We ran rev-vdW-DF2 on the band of the bend of OH bonded to Si (mixed with the Si-O stretch of OH bonded to Si; motion of the slab's own bonds; one mode per cell) at the reacting site before the step O-H* + BCl3 → O-BCl2* + HCl on SiO2(101) (α-cristobalite, 4.9 single silanols/nm²) (1.6 nm² cell) (remark: such values missed their lab check in r2SCAN+rVV10) and found that its harmonic vibrational frequency is 976 cm^-1.